{"compound": "Cd₂Zn₂S₃Se", "space_group": "P3m1, trigonal", "method": "PBEsol", "reciprocal of the direction-averaged inverse hole effective mass [m₀]": 0.318, "polycrystalline shear modulus in the Voigt-Reuss-Hill approximation [GPa]": 21.17, "E_Hill [GPa]": 57.25, "elastic stiffness c11 [GPa]": 91.57, "elastic stiffness c12 [GPa]": 48.92}